Simulation summary

According to GGA-PBEsol, trigonal ordered Cd0.5Hg0.5S (#156) (+0.8% biaxial strain parallel to (10-10)) (remark: doubtful: the gap is so narrow that the bands may be crossed or inverted) has a calculated band gap of 0.12 eV.

At the GW (G0W0@PBE) level, orthorhombic ordered Ge0.25Si0.75O2 (#47) shows a calculated band gap of 6.64 eV.